Simulation summary

formula  space group  case  functional  remark  result
CdCuLaP$_2$  P3m1  -  r2SCAN  -  volume per atom 21.4 Å^3/atom
Ag$_6$CaSi$_2$  P4/mmm  -  PBEsol  -  ρ$_{calc}$ 7.72 g cm⁻³; signed distance to the hull of all other phases (positive above) 13 meV/atom; electronic density of states at the Fermi level N(E$_F$) 0.30 per eV per atom
NbTa$_6$  R$\bar{3}$  (11$\bar{2}$0) surface  r2SCAN  -  surface formation energy 2.74 J/m2
BiCs$_{10}$AsS$_8$Cl$_4$  Imm2  -  HSEsol  -  calculated E$_g$ (with SOC) 2.44 eV; ρ$_{calc}$ 3.50 g cm⁻³; signed distance to the hull of all other phases (positive above) 75 meV/atom
GaZr$_3$N  Cmcm  -  r2SCAN  -  particle elongation (Gibbs–Wulff construction) 1.05; Wulff shape flatness 1.02; fraction of the Wulff shape covered by the predominant {hkl} family 35 %; average surface energy γ$_{avg}$ of the Wulff particle 1.962 J/m2; E$_{form}$ (5 nm NP) -0.920 eV/atom; sphericity Ψ of the equilibrium particle shape 0.94
pyrochlore In$_2$Mn$_2$O$_7$  -  (110) surface  r2SCAN  may be polar  surface formation energy 1.63 J/m2
CaBa$_2$O$_3$  P$\bar{3}$m1  -  rev-vdW-DF2  -  enthalpy of formation -2.80 eV/atom
PdCdAs$_4$O$_{12}$  P$\bar{3}$1m  -  r2SCAN  -  magnetic moment 0.00 μB per atom
Cu$_2$Mg$_5$Ba  Immm  -  r2SCAN  -  enthalpy of formation -0.05 eV/atom
Pb$_4$Y$_5$  Cmce  (100) surface  r2SCAN  -  surface formation energy 0.95 J/m2
Ag2CuSbTe4  I-42m  (211) surface  r2SCAN+rVV10  -  surface formation energy 0.35 J/m2
Fe8Al  I4/mmm  (101) surface  r2SCAN  -  WF 4.03 eV
Fe$_2$Ca$_3$Si$_4$O$_{14}$  P2$_1$/c  -  r2SCAN+U  -  ρ$_{calc}$ 3.33 g cm⁻³; signed distance to the hull of all other phases (positive above) 107 meV/atom
ordered TiGe$_{1.5}$Si$_{0.5}$  C222$_1$  boron at an interstitial site  r2SCAN  -  binding energy for single-B insertion -1.62 eV; V(host + one B atom) − V(host) 5.9 Å^3; change in total magnetic moment of the cell on adding one B atom 0.00 Bohr magnetons
ordered Hf$_{0.125}$Zr$_{0.875}$V$_2$O$_7$  R$\bar{3}$  -  HSE06  -  calculated E$_g$ (with SOC) 4.06 eV
Ti$_5$ZnN$_6$  C2/m  -  r2SCAN+rVV10  -  particle elongation (Gibbs–Wulff construction) 1.01; Wulff shape flatness 1.003; average surface energy γ$_{avg}$ of the Wulff particle 1.65 J/m2; E$_{form}$ (5 nm NP) -1.546 eV/atom; sphericity Ψ of the equilibrium particle shape 0.82
RuMn$_2$Ge  F$\bar{4}$3m  -  r2SCAN  -  surface energy γ of the lowest-energy face in its most stable termination 1.36 J/m2; work function of the most stable termination of the lowest-energy surface 4.45 eV
LaTa2Ge2  I4/mmm  -  r2SCAN  -  ρ$_{calc}$ 10.37 g cm⁻³; signed distance to the hull of all other phases (positive above) 19 meV/atom; E$_{coh}$ per atom 6.09 eV/atom; electronic density of states at the Fermi level N(E$_F$) 0.32 per eV per atom
CrIn$_2$Te$_4$  P$\bar{3}$m1  -  r2SCAN+rVV10  the magnetic order is undecided  maximum local moment m$_{max}$ 3.73 Bohr magnetons; saturation magnetic polarisation J$_s$ 0.20 T; magnitude of the spin polarization at the Fermi level 67 %; E(lowest non-FM order) − E(FM) 0.0 meV per magnetic atom
ThRh3C  Pm-3m  (111) surface  r2SCAN+rVV10  -  surface formation energy 0.98 J/m2
Sc$_2$Si$_3$O$_9$  P6$_3$/mcm  -  r2SCAN  -  enthalpy of formation -3.22 eV/atom
Zr$_6$As$_2$O  C2/m  (310) surface  PBEsol  -  WF 3.77 eV
BiY$_3$S$_6$  P2$_1$/m  niobium substituting for bismuth  the study of a defect in HSE06 (with r2SCAN's lattice and size correction)  -  HSE06 donor charge transition level below the conduction band minimum 1.30 eV; HSE06 defect acceptor level above the VBM 2.13 eV; HSE06-calculated depth ΔE of the deepest defect level from the closer of E$_c$ and E$_v$ 1.30 eV
Al$_3$Zr$_2$  Fdd2  (101) surface  r2SCAN+rVV10  -  surface formation energy 2.05 J/m2
TiTa3N4  Pm-3m  (310) surface  r2SCAN  perhaps lowered by a distortion  surface formation energy 1.63 J/m2
Sr$_{10}$O$_{25}$P$_6$  P3  (10$\bar{1}$1) surface  r2SCAN  -  surface formation energy 0.84 J/m2
Co$_2$Y$_{13}$  C2/m  -  r2SCAN  -  bulk elastic modulus 41 GPa
PbCd2I6  R-3  -  HSE06  -  calculated bandgap energy 3.30 eV
Fe8Ga  R-3  -  r2SCAN  -  maximum local moment m$_{max}$ 2.78 Bohr magnetons; saturation magnetic polarisation J$_s$ 2.22 T; magnitude of the spin polarization at the Fermi level 34 %; E(lowest non-FM order) − E(FM) 263 meV per magnetic atom
Ba5Mg4Au4  C2/m  -  r2SCAN  the magnetic order is undecided  maximum local moment m$_{max}$ 0.04 Bohr magnetons; saturation magnetic polarisation J$_s$ 0.02 T; magnitude of the spin polarization at the Fermi level 2 %
YPd  Cmcm  -  r2SCAN+rVV10  -  ρ$_{calc}$ 7.37 g cm⁻³; signed distance to the hull of all other phases (positive above) -60 meV/atom; E$_{coh}$ per atom 5.30 eV/atom; electronic density of states at the Fermi level N(E$_F$) 0.64 per eV per atom
BeZnSi$_2$N$_4$  Pc  (010) surface, against: TiO2  HSE06, as a correction to r2SCAN+rVV10  about 0.4 eV less on a face of like energy  HSE06 ionization potential 7.32 eV; HSE06 electron affinity 1.08 eV